α-cristobalite SiO2(101) surface with 4.9 single silanol groups per nm², band of the torsion of OH bonded to Si (one mode per cell) at the reacting site after the step Hf-O-H* + ZrCl4 → Hf-O-ZrCl3* + HCl (earlier: HfCl4 binds at O-H and loses Cl as HCl, then H2O replaces the grafted group's Cl with OH, releasing HCl (three times)), 1.6 nm² surface cell
functional: r2SCAN+rVV10
remark: not checked against measurements; the product may have lower forms; less sure, as it couples to atoms that were held
infrared band strength per cell for out-of-plane polarisation: 0.3 km/mol